First-principles data

1. β-Ti₃Au, Pt-on-Ti substitution, substitution level 1/24: vdW-DF density of states within about 0.4 eV of the Fermi level 1.069 states/eV per atom